First-principles data

Compound & Case & Functional & Remark & Binding energy of the W 4f7/2 photoemission line (zero at the Fermi level, calibrated using one measured line) [eV] & ΔE$_B$(W 4f7/2) relative to the substrate line [eV] \\
\hline
W(110) (clean surface) & surface W atom (bonded to H and 10 W, and to C and Ga of the adsorbate; 0.1 Å above the adsorbate-free surface's top heavy atom; one of 3 alike) beside intact adsorbed GaEt3, surface concentration Γ = 0.88 nm⁻² & PBEsol ΔSCF on r2SCAN+rVV10 geometries & its lab check passed, but had no case like this; at best metastable, as a reacted form is lower & 31.33 & -0.06 \\